[DFT-r2SCAN] Ga2BNAs2 in P3m1 (remark: doubtful: the result may have an error that comes from the set-up or the analysis): average distance from the B site to the atoms in its nearest-neighbour shell = 2.011 Å